Computed values

At the transition-state theory on optB88-vdW//r2SCAN+rVV10 level, MoF6 adsorbed on a full inhibitor layer of bis(dimethylamino)dimethylsilane (bound by SiMe2(NMe2)2 → SiC6H17N2* + ½ H2; 2.0 per nm²) on bare Mo(110) (1.54 nm² cell) (remark: not checked against measurements; the adsorbed precursor is ionized, so this holds only at about one per cell; with estimated vibrations) shows an Arrhenius activation energy for molecular desorption (400 °C) of 2.29 eV, a log10 of the rate constant for non-dissociative desorption in s⁻¹ at 250 °C of -6.8, a log10 of the rate constant for non-dissociative desorption in s⁻¹ at 400 °C of -1.9 and a log10 of the rate constant for non-dissociative desorption in s⁻¹ at 550 °C of 1.3.
At the transition-state theory on rev-vdW-DF2//r2SCAN+rVV10 level, the reaction C3H9OSi* + H2 → C3H10OSi + H* at a full inhibitor layer of (dimethylamino)trimethylsilane (bound by SiMe3(NMe2) + H* → SiC3H9* + C2H7N; 2.5 per nm²) on Ru(0001) surface covered by disordered RuO$_{2}$ with 3.8 OH/nm² (Ru native-oxide model) (1.57 nm² cell, gas at 10 Pa) (remark: r2SCAN+rVV10 missed its lab check on layers' densities and losses; an unconfirmed saddle; its electronic state is in doubt; one patch of a glass that a learned potential made; the saddle covers only part of the step; the top comes before the co-reactant splits; with estimated vibrations) shows a log10 of the rate constant of the reverse reaction in s⁻¹ at 250 °C of 5.4 and a lg of the reactive collision probability at the surface at 250 °C of -5.3.
At the transition-state theory on HSE06-D3(BJ)//r2SCAN+rVV10 level, the reaction O-[C3H9Si]* + TiBr4 → O-TiBr3* + [C3H9Si]Br at a full inhibitor layer of (dimethylamino)trimethylsilane (bound by SiMe3(NMe2) + H* → SiC3H9* + C2H7N; 2.8 per nm²), less one molecule per cell, on amorphous SiO2 with 4.1 OH per nm² (1.45 nm² cell, gas at 10 Pa) (remark: not checked against measurements; one patch of a glass that a learned potential made; the slab has a lower form; with estimated vibrations) shows a log k (base 10, k in s⁻¹) for the surface reaction from the adsorbed state at 400 °C of -2.3.
According to transition-state theory on optB88-vdW//r2SCAN+rVV10, the reaction Co(CO)3(NO) → Co(CO)2(NO)* + CO* at a full inhibitor layer of (dimethylamino)trimethylsilane (bound by SiMe3(NMe2) → SiC5H14N* + ½ H2; 1.9 per nm²) on clean Ru(0001) (1.57 nm² cell, gas at 10 Pa) (remark: not checked against measurements; from a constrained structure, not a true saddle; the inhibitors move aside, over an unknown barrier; the top may be a constrained point on the way into the layer; with estimated vibrations) has an Arrhenius activation energy at 250 °C, relative to the adsorbed state of 0.38 eV, a log k (base 10, k in s⁻¹) for the surface reaction from the adsorbed state at 250 °C of 7.0, a log10 of the rate constant of the reverse reaction in s⁻¹ at 250 °C of -16.7 and a lg of the reactive collision probability at the surface at 250 °C of -6.1.
According to optB88-vdW//r2SCAN+rVV10, an inhibitor layer of 1,3-diisopropylimidazol-2-ylidene (bound by IiPr → C9H15N2* + ½ H2) on clean TiN(100) surface (1.78 nm² cell) (remark: r2SCAN+rVV10 missed its lab check on layers' densities and losses; its electronic state is in doubt) has a number of molecules per unit area at saturation (until sites run out or further molecules gain over 0.5 eV less than the first) of 1.7 molecules per nm².
At the HSE06-D3(BJ)//r2SCAN+rVV10 level, the reaction Ru(acac)2(CO)2 → RuC12H14O6* (in which the surface's O-H bond parts; Ru(acac)2(CO)2 = bis(acetylacetonato)dicarbonylruthenium) on wurtzite CoO(0001) with 5.7 bridging OH per nm² (a model of cobalt's native oxide) (1.40 nm² cell) (remark: not checked against measurements) shows an energy of the adsorbed products relative to the separated reactants of -1.60 eV.
According to transition-state theory on optB88-vdW//r2SCAN+rVV10, H2 adsorbed on a full inhibitor layer of methanethiol (bound by MeSH → CH3S* + ½ H2; 8.1 per nm²) on clean W(110) (1.48 nm² cell, gas at 10 Pa) (remark: r2SCAN+rVV10 missed its lab check on layers' densities and losses) has a log10 of the equilibrium fractional coverage of the molecular (non-dissociated) precursor state at 250 °C, ignoring its reactions of -7.8.
At the rev-vdW-DF2//r2SCAN+rVV10 level, the reaction HfCp(NMe2)3 → Hf(C5H5)(NMe2)2* + NMe2* (HfCp(NMe2)3 = (cyclopentadienyl)tris(dimethylamido)hafnium) on bare a-HfO$_{2}$ (1.19 nm² cell) (remark: r2SCAN+rVV10 missed its lab check on barriers; one patch of a glass that a learned potential made) shows a ΔE$_{TS}$ (vs. separated reactants) of -2.29 eV.
According to rev-vdW-DF2//r2SCAN+rVV10, tricarbonyl(trimethylenemethane)ruthenium adsorbed on rutile SnO$_{2}$(110), hydroxylated (terminal OH: 4.7 nm⁻², bridging OH: 4.7 nm⁻²) (1.29 nm² cell) (remark: not checked against measurements; sensitive to the slab's thickness) has an energy change on adsorption of the intact molecule (negative if bound) of -0.44 eV.
At the r2SCAN+rVV10 level, the reaction Co(iPr-amd)2 → C16H33CoN4* + H* (by C-H scission; Co(iPr-amd)2 = bis(N,N'-diisopropylacetamidinato)cobalt) on clean Cu(111) (1.48 nm² cell) (remark: this method missed its lab check on barriers) shows a ΔE$_{TS}$ (vs. separated reactants) of -1.16 eV.
At the r2SCAN+rVV10 level, the reaction CoCp(CO)2 → Co(C5H5)(CO)* + CO* (CoCp(CO)2 = dicarbonyl(cyclopentadienyl)cobalt) on clean Co(0001) (0.84 nm² cell) shows a Bader charge of the reacting C atom at the transition state of 0.53 e.
At the rev-vdW-DF2//r2SCAN+rVV10 level, the reaction Mo(NMe2)3* + H2 → MoH(NMe2)2* + HNMe2 on Cu2O(100) with 5.6 bridging OH per nm² (a model of copper's native oxide), carrying the product of O-H* + Mo(NMe2)4 → O-Mo(NMe2)3* + HNMe2 (1.43 nm² cell) (remark: not checked against measurements) shows an energy of the adsorbed products relative to the separated reactants of 0.07 eV.
At the r2SCAN+rVV10 level, H2 adsorbed on β-Si3N4(0001) with 6.0 OH and 6.0 NH per nm², carrying the product of O-H* + Ru(PhEt)(Et-chd) → O-Ru(PhEt)(Et-chd·H)* (1.50 nm² cell) (remark: the slab has a lower form) shows a shift in the slab cell's dipole moment caused by adsorption (positive end towards vacuum counted as positive) of -0.03 e Å, an adsorption-energy ZPE correction of 0.06 eV and a harmonic adsorption entropy at 250 °C and 1 bar of -72 J/(mol K).
According to transition-state theory on rev-vdW-DF2//r2SCAN+rVV10, the reaction [C4H9S]* + MoCl5 → Cl* + [C4H9S]MoCl4 at a full inhibitor layer of butanethiol (bound by BuSH → C4H9S* + H*; 4.4 per nm²) on pristine NiSi(010) in the Pnma setting, where b is the smallest lattice parameter (1.13 nm² cell, gas at 10 Pa) (remark: not checked against measurements; each molecule is taken to wait as the bound ion; from a constrained structure, not a true saddle; the products lie above the transition state; the slab has a lower form; with estimated vibrations) has a lg of the reactive collision probability at the surface at 400 °C of -5.7.
According to transition-state theory on r2SCAN+rVV10, the reaction MoOF3* + H2 → MoHOF2* + HF on amorphous Al$_{2}$O$_{3}$ at 7.2 OH per nm² with surface O-MoOF$_{3}$* formed via O-H* + MoOF$_{4}$ → O-MoOF$_{3}$* + HF (1.11 nm² cell, gas at 10 Pa) (remark: not checked against measurements; a lower path may exist; one patch of a glass that a learned potential made; the slab has a lower form) has a log₁₀ of the net reaction rate per surface site (s⁻¹) at 150 °C, side reactions ignored of -13.2, a log₁₀ of the net reaction rate per surface site (s⁻¹) at 250 °C, side reactions ignored of -10.2, a log₁₀ of the net reaction rate per surface site (s⁻¹) at 350 °C, side reactions ignored of -8.2 and a log₁₀ of the net reaction rate per surface site (s⁻¹) at 450 °C, side reactions ignored of -6.7.
At the HSE06-D3(BJ)//r2SCAN+rVV10 level, the reaction [C6H6N]* + MoCl5 → Cl* + [C6H6N]MoCl4 at a full inhibitor layer of aniline (bound by aniline + OH* → C6H6N* + H2O; 3.3 per nm²) on hydroxylated hexagonal La2O3(0001), with 10.0 OH per nm² (1.20 nm² cell) (remark: not checked against measurements; from a constrained structure, not a true saddle; the constraint may raise the top; the slab has a lower form; the surface has many forms, and lower ones may exist) shows a ΔE$_{TS}$ (vs. separated reactants) of -0.77 eV.